We ran PBEsol on trigonal Ca2Ni3 (P-3m1) and found that its volume is 21.7 Å³ per atom.
We ran vdW-DF-cx on Li2ClBr (I-42d) and found that its volume is 23.7 Å³ per atom.
We ran HSE06 on trigonal Pd2GaAl2 (P-3m1) and found that its volume is 16.0 Å³ per atom.
When orthorhombic BaCu3O4 (Cmmm) (+3% biaxial strain in the (010) plane) is calculated with r2SCAN, the net moment is 0.12 μB per atom.
When rhombohedral Bi3AsSe6 (R3m) is calculated with LDA, the energy of formation is -0.25 eV per atom.
We ran AM05 on tetragonal AuCd2AlS4 (I-42m) and found that its calculated smallest direct gap is 0.759 eV.
We ran HSE06 on monoclinic AuAlS2 (P2/c) (+0.75% uniaxial strain along [001]) and found that its lattice constant a is 6.955 Å, its lattice constant b is 3.542 Å, its lattice constant c is 6.197 Å, its density is 6.325 g/cm³, its mean distance to the nearest neighbour is 2.345 Å and its shortest distance from S to its first shell of neighbours is 2.335 Å.
We ran r2SCAN+rVV10 on Mn2Nb5 (R-3m) and found that its volume is 15.7 Å³ per atom.
We ran r2SCAN on trigonal Ga5AlP5As (P3m1) and found that its volume is 20.7 Å³ per atom.
We ran PET-MAD-S 1.6 (machine-learned potential) on triclinic In6N2P2SbAs (P1) (remark: without LO-TO splitting) and found that its top optical phonon is 509 cm⁻¹.
We ran SevenNet-0 (machine-learned potential) on ZrTiFe4 (F-43m) and found that its energy of formation is -0.35 eV per atom.
When tetragonal Al7As5Sb2 (I-4m2) is calculated with LDA, the hole mass (harmonic mean over directions) is 0.227 m_e.